HSE06 predicts that CaAuAl (space group P-62m) (in the unit cell of CaCuAl) has a calculated E_gap of 0.00 eV.
PBEsol gives BaAg2InSn (space group I-4m2) a calculated E_gap of 0.00 eV.
WC gives FeCN2 (space group R-3m) (in the unit cell of MnCN2) a calculated E_gap of 0.00 eV.
DD-r2SCANH gives SrCO3 (space group R3m) (biaxially strained by -1.5% in the (11-20) plane) a calculated E_gap of 8.31 eV.